DFT results

BaLa2NbN4 in Cmcm by DFT-r2SCAN -> perceptual lightness L* 50, CIELAB a* -5, colour coordinate b* -12, CIE 1976 a,b chroma 13